DFT results

α-quartz SiO2, zirconium incorporated on the silicon sublattice complexed with a hydrogen interstitial (Zr_Si–H_i), charge 0, spin 1/2, about C1 symmetry, nucleus: Si with 4 O at 1.61 to 1.62 Å, 4.93 Å from the atom with the most spin by DFT-HSE06 (remark: this charge is never the stable one) => integrated spin magnetization in the atom's Voronoi volume 0.004 electrons, site-projected net spin of s character (PAW sphere) 0.002 electrons, PAW-sphere p spin population of the atom 0.002 electrons
baddeleyite-type HfO2, lanthanum incorporated on the hafnium sublattice complexed with a hydrogen interstitial (La_Hf–H_i), charge +1, spin 1/2, about C1 symmetry, nucleus: Hf with 7 O at 2.00 to 2.32 Å, 2.1 Å from the atom with the most spin by PBEsol on HSE06 geometries => integrated spin magnetization in the atom's Voronoi volume -0.009 electrons
diamond cubic Si, substitutional zinc complexed with a carbon interstitial (Zn_Si–C_i), charge -1, spin 1/2, about C2v symmetry, nucleus: Si with 4 Si at 2.33 to 2.36 Å, 3.19 Å from the atom with the most spin, mean of 4 alike by PBEsol on HSE06 geometries (remark: a lower, rearranged state exists) => integrated spin magnetization in the atom's Voronoi volume 0.029 electrons
diamond-cubic Ge [Fd-3m, #227], vacancy complexed with a fluorine interstitial (V_Ge–F_i), at the measured lattice, charge -2, spin 1/2, about C1 symmetry, nucleus: Ge with 3 Ge at 2.46 to 2.52 Å and 1 F at 2.60 Å, with the most spin by DD-PBE0 on HSE06 geometries (remark: probably depends on the cell's size; sensitive to the k-mesh) => integrated spin magnetization in the atom's Voronoi volume 0.177 electrons
4H-SiC, fluorine incorporated on the carbon sublattice complexed with phosphorus incorporated on the silicon sublattice (FC–PSi), 4H polytype, charge +1, spin 1/2, on the hexagonal site of Si and the quasi-cubic site of C, about C1 symmetry, nucleus: Si with 4 C at 1.88 to 1.89 Å, 2.94 Å from the atom with the most spin by DD-PBE0 on HSE06 geometries => integrated spin magnetization in the atom's Voronoi volume 0.028 electrons
wurtzite ZnO, nitrogen incorporated on the oxygen sublattice complexed with a zinc-site vacancy (NO–VZn), charge 0, spin 1/2, about C1 symmetry, nucleus: Zn with 3 O at 1.96 to 2.02 Å and 1 N at 1.99 Å, 1.99 Å from the atom with the most spin by DFT-HSE06 (remark: this charge is never the stable one) => integrated spin magnetization in the atom's Voronoi volume 0.009 electrons, site-projected net spin of s character (PAW sphere) -0.003 electrons, PAW-sphere p spin population of the atom -0.001 electrons, d-projected spin magnetization within the atom's PAW sphere 0.011 electrons
β-Ga2O3 [C2/m], P on O's site, charge +2, spin 1/2, on the O site with 3 Ga at a mean 1.91 Å, about C1 symmetry, nucleus: P with 1 O at 1.64 Å and 2 Ga at 2.24 to 2.38 Å, part of the defect and with the most spin by DFT-HSE06 (remark: this charge is never the stable one) => integrated spin magnetization in the atom's Voronoi volume 0.590 electrons, site-projected net spin of s character (PAW sphere) 0.015 electrons, PAW-sphere p spin population of the atom 0.348 electrons, d-projected spin magnetization within the atom's PAW sphere 0.008 electrons
zinc-blende SiGe [F-43m], B on Ge's site next to interstitial H, an ordered alloy, charge -1, spin 1/2, about C3v symmetry, nucleus: Ge with 4 Si at 2.40 to 2.41 Å, 5.87 Å from the atom with the most spin, mean of 3 alike by DD-PBE0 on HSE06 geometries (remark: this charge is never the stable one; probably depends on the cell's size) => integrated spin magnetization in the atom's Voronoi volume 0.015 electrons
wurtzite GaN [P6_3mc, #186], phosphorus incorporated on the nitrogen sublattice (PN), charge +1, spin 1/2, about C1 symmetry, nucleus: P with 4 Ga at 2.23 to 2.29 Å, part of the defect and with the most spin by DD-PBE0 on HSE06 geometries => integrated spin magnetization in the atom's Voronoi volume 0.318 electrons
hafnon (HfSiO4), hydrogen interstitial (H_i), charge 0, spin 1/2, about C2 symmetry, nucleus: Hf with 8 O at 2.11 to 2.26 Å, 4.14 Å from the atom with the most spin, mean of 2 alike by r2SCAN on HSE06 geometries (remark: this charge is never the stable one) => integrated spin magnetization in the atom's Voronoi volume 0.008 electrons
beta-Si3N4 [P63/m], Cr on Si's site, charge -1, spin 3/2, about Cs symmetry, nucleus: Si with 4 N at 1.68 to 1.74 Å, 3.1 Å from the atom with the most spin by r2SCAN on HSE06 geometries => integrated spin magnetization in the atom's Voronoi volume 0.013 electrons
zinc-blende GaAs [F-43m], As on Ga's site, charge +1, spin 1/2, about Td symmetry, nucleus: Ga with 4 As at 2.45 to 2.46 Å, 4.63 Å from the atom with the most spin, mean of 12 alike by DD-PBE0 on HSE06 geometries => integrated spin magnetization in the atom's Voronoi volume 0.000 electrons
sinoite (Si2N2O), iron incorporated on the silicon sublattice (FeSi), charge -1, spin 5/2, about C1 symmetry, nucleus: Si with 1 O at 1.63 Å and 3 N at 1.67 to 1.74 Å, 2.98 Å from the atom with the most spin, mean of 2 alike by r2SCAN on HSE06 geometries => integrated spin magnetization in the atom's Voronoi volume 0.016 electrons
wurtzite AlN [P6_3mc, #186], silicon incorporated on the nitrogen sublattice (SiN), charge +2, spin 3/2, about C3v symmetry, nucleus: Al with 4 N at 1.85 to 1.94 Å and 1 Al at 2.61 Å, 4.6 Å from the atom with the most spin, mean of 3 alike by PBEsol on HSE06 geometries => integrated spin magnetization in the atom's Voronoi volume 0.011 electrons
InGaZnO4 [P2/m, #10], silicon incorporated on the gallium sublattice complexed with a zinc-site vacancy (SiGa–VZn), Ga and Zn ordered in rows, charge 0, spin 1/2, about C1 symmetry, nucleus: Si with 4 O at 1.62 to 1.68 Å, part of the defect, 5.26 Å from the atom with the most spin by DFT-HSE06 (remark: this charge is never the stable one) => integrated spin magnetization in the atom's Voronoi volume 0.000 electrons